Simulation summary

Task: estimate the PBEsol result for Al₂As₂Sc₂TaV in Pm, #6 (superlattice, 2/2 stacking).
Answer: mean bond length at the V site for 7-fold coordination 2.699 Å and mean bond length at the Ta site for 7-fold coordination 2.759 Å

Task: estimate the PBEsol result for Ru2Cu in P-3m1.
Answer: average volume per atom 13.0 A^3/atom

Q: What does r²SCAN give for Ca₂O₆ReSc in Fm-3m, #225?
A: The electronic density of states near the Fermi level (within about 0.4 eV) is 0.241 states/eV per atom.

Task: estimate the PET-OMAD-S (machine-learned potential) result for Ge₄LaSr in P6/mmm, #191 (superlattice, 2/2 stacking).
Answer: average volume per atom 24.1 A^3/atom